Calculated properties

## Mg3CdSnO6 (R3m)
r²SCAN results
formation energy per atom: -2.01 eV/atom

## CoIn2Si2 (C2/m)
PBEsol results
formation energy per atom: -0.02 eV/atom

## NbS3 (Cmcm)
vdW-DF-C09 results
remark: doubtful: it includes the strain energy of another functional's geometry
formation energy per atom: -1.22 eV/atom

## Ti3WAl2 (P4/mmm)
HSE06 results
remark: doubtful: it includes the strain energy of another functional's geometry
formation energy per atom: -0.34 eV/atom

## Si4H8N2S2 (C2/c)
r2SCAN+rVV10+SOC results
formation energy per atom: -0.22 eV/atom

## RhCo6Pd (P-6m2)
PBEsol results
formation energy per atom: 0.02 eV/atom

## CoCrRhSe4 (Cm)
r²SCAN results
formation energy per atom: -0.53 eV/atom

## InGa4As3Bi2 (R3m)
r²SCAN results
formation energy per atom: -0.21 eV/atom

## Ti5NbIr6 (Immm)
vdW-DF3-opt2 results
remark: doubtful: it includes the strain energy of another functional's geometry
formation energy per atom: -0.86 eV/atom

## Zn8Si (I4/mmm)
PBEsol results
formation energy per atom: 0.08 eV/atom

## Ba3YZn4 (P4/mmm)
SevenNet-0 (machine-learned potential) results
formation energy per atom: -0.22 eV/atom

## SnZn4Se5 (I4/mmm)
r²SCAN results
formation energy per atom: -0.46 eV/atom

## CsSc5S8 (C2/m)
r²SCAN results
formation energy per atom: -2.19 eV/atom

## Cu2HgGeS3Se (Cm)
PBEsol results
formation energy per atom: -0.32 eV/atom

## ZrMo2SnSe8 (P2/m)
r²SCAN results
remark: doubtful: it includes the strain energy of another functional's geometry
formation energy per atom: -0.62 eV/atom

## La2Rh3Al (R-3m)
PBEsol results
formation energy per atom: -0.82 eV/atom